Th2GeSi3 (Imm2), (001) surface
functional: RPBE
DFT-RPBE adsorption energy E_ads of N: -0.42 eV

Be₄Si₃BC₃N (R3m)
functional: HSE06 with spin-orbit coupling
offset of the lowest direct bandgap above the fundamental bandgap (HSE06 hybrid functional with spin–orbit interaction): 2.72 eV
HSE06 band gap reduction due to spin-orbit coupling: 0.01 eV

LiGdHg₁₆Be₂Se₂₀ (011̄) surface (P1)
functional: r²SCAN+rVV10
surface energy per unit area: 0.4 J/m^2

MnSn (Pnma)
functional: r²SCAN
enthalpy of formation: 0.0 eV atom⁻¹

Ba₃MoO₆ (P4/m), no spin
functional: r²SCANh
enthalpy of formation: -2.8 eV atom⁻¹

Pd₆Se (P4/mmm)
functional: r²SCAN
shear modulus μ: 43 GPa
Young's modulus E: 117 GPa

Ba₃Au(PF₆)₈ (Fmm2)
functional: r²SCAN
enthalpy of formation: -2.9 eV atom⁻¹

zinc-blende ZnPo (331) surface
functional: r²SCAN+rVV10
remark: may be polar
surface energy per unit area: 0.5 J/m^2

BaLaBeO₃F (C2/m)
functional: r²SCAN+rVV10
net magnetization: 0.0 μB per atom

CsZr6B3Te6 (P-31m)
functional: r²SCAN+rVV10
theoretical density: 5.54 g/cm^3
cohesive energy (E_coh): 5.32 eV atom⁻¹
DOS at E_F: 0.227 per eV per atom

Ni₃Pt₅P₃ (001) surface (I4₁md), no spin
functional: r²SCAN
surface energy per unit area: 1.1 J/m^2

K₁₈Ni₁₀Sn₁₁O₄₀ (P1)
functional: r²SCAN+U
cell volume per atom: 13 Å3/atom